Simulation summary

With DFT (r2SCAN), we obtain for the S_O–O_i pair in low quartz (silicon dioxide) (defect charge of -2) an O Bader charge (one atom, 4.4 Å from the defect center) of -1.60 e, an O Bader charge (one atom, 4.6 Å from the defect center) of -1.61 e and an O Bader charge (one atom, 5.7 Å from the defect center) of -1.60 e.